DFT results

Sr3Ga3Si2 [Cmcm] was studied in r²SCAN, where its elastic tensor component C$_{44}$ equals 34.5 GPa, its elastic tensor component C$_{55}$ equals 46.7 GPa and its elastic tensor component C$_{66}$ equals 33.9 GPa.